According to HSEsol, ScZrRh₂ (space group Fm-3m) has a theoretical band-gap energy of 0.0 eV. According to r2SCAN+rVV10, Sc₆RuTeSe (space group P-6) has a theoretical band-gap energy of 0.0 eV. According to PBEsol, the (110) InAl₅ surface (space group P4/mmm) (10.4 Å thick film) has a theoretical band-gap energy of 0.0 eV. According to rVV10, NbMoSe3Te (space group Pmn21) has a theoretical band-gap energy of 0.0 eV.